Calculated properties

Cu substituting for Al at the coincidence interface of NiAl(110) with N-terminated wurtzite AlN(000-1), Al replaced by a solute atom 2.8 Å from the interface, coverage one solute per 0.93 nm², 8 and 11 surface cells matched, relative rotation 12.4°, AlN strained 3.7% and -2.7%; r2SCAN (remark: not checked against measurements; an idealized interface, with no sites tried inside the AlN); segregation energy E_seg (zero: solute substituting in bulk NiAl, negative: bound) 0.08 eV
W replacing Ni at the coincidence interface of NiAl(110) with O-terminated α-quartz SiO2(0001), solute coverage 1 atom per 1.74 nm², 15:8 coincidence cell, 30° rotation, SiO2 strained 2.9% and 0.8%; RPBE (remark: not checked against measurements; an idealized interface, with no sites tried inside the SiO2; the partner has distorted); impurity segregation energy at the most favourable site with respect to a substitutional lattice site in bulk NiAl (negative = exothermic) -1.10 eV
Co occupying Ni sites at the coincidence-lattice interface of NiAl(110) against Ta-terminated TaN(0001) (WC structure), solute occupying the most open Ni site, one per 1.51 nm², surface cells matched 13:20, rotated by 16.1°, TaN strained 1.5% and -0.6%; r2SCAN (remark: not checked against measurements; an idealized interface, with no sites tried inside the TaN); segregation energy E_seg (zero: solute substituting in bulk NiAl, negative: bound) 0.03 eV
Mo substituting for Ni at the coincidence interface of NiAl(110) with bcc Ta(110), one solute atom per 0.70 nm², matched at 2:3 surface cells, rotated by 0°, Ta strained by 0.1% and 0.1%; PBEsol (remark: not checked against measurements; an idealized interface, with no sites tried inside the Ta); impurity segregation energy at the most favourable site with respect to a substitutional lattice site in bulk NiAl (negative = exothermic) -0.72 eV